Calculated properties

Formula; Space group; Method; Remark; Net magnetic moment [μB per atom]
Mg9Sr10Si10; P-4; DFT-r2SCAN; -; 0.00
KCu3Ni3Sc(P2O7)4; P2; HSEsol; the magnetic order is undecided; 0.02
GeTe; R-3m; DFT-r2SCAN; -; 0.00
Sr9Ru16O52; P-1; DFT-r2SCAN; -; 0.00
W4Th3N12; Im-3; DFT-r2SCAN; -; 0.00
V15OsB16; Pmm2; DFT-r2SCAN; -; 0.00
SnB3O6; R3; DFT-r2SCAN; -; 0.00
MgCrTi2N4; I-4m2; DFT-r2SCAN; -; 0.26
Ca7Ag24LiF48; Cm; DFT-HSE06; the magnetic order is undecided; 0.06
Co4TaZr; F-43m; DFT-r2SCAN; -; 0.83
Mg4ThN4; I4/m; DFT-r2SCAN; -; 0.00
Mg2Ni3Ge; R-3m; DFT-r2SCAN; -; 0.00
Ga4CuRh2; R-3m; DFT-r2SCAN; -; 0.00
TiTaSe4; P2/m; rev-vdW-DF2; -; 0.00
AlZn2CuTe4; I-42m; r2SCAN+rVV10; -; 0.00
HgSb2; P-3m1; r2SCAN+rVV10; -; 0.00
Al6Be2O11; C2/c; DFT-r2SCAN; -; 0.00
lithium iodate; Pnma; DFT-HSE06; -; 0.00
Be3SrO4; P-62c; DFT-r2SCAN; -; 0.00
MoAl3O6; R32; r2SCAN+U; -; 0.00
BeCu7Sc4; P-3m1; DFT-r2SCAN; -; 0.00
Tl23Hg(P2O7)6; P3; DFT-r2SCAN; -; 0.00
Cd2Pd5Th; I4/mmm; DFT-r2SCAN; -; 0.00
Y17Zr20N40; R-3m; DFT-r2SCAN; -; 0.00
Ga12MgLa5Ba2; R-3m; r2SCAN+rVV10; -; 0.00
Mg4Ni4RuRh3In4; P-43m; DFT-r2SCAN; -; 0.00
Pd8NaSe4Br8; P-4m2; DFT-r2SCAN; -; 0.00
Cu4Sn2I; R-3m; r2SCAN+rVV10; -; 0.00
Lu2Tc3Ge; P63/mmc; DFT-r2SCAN; -; 0.00
AgCu2AsS4; I-4; DFT-HSE06; -; 0.00
tellurium dioxide; P41212; r2SCAN+rVV10; -; 0.00
Ta4GaInTe4; Pbam; DFT-r2SCAN; -; 0.00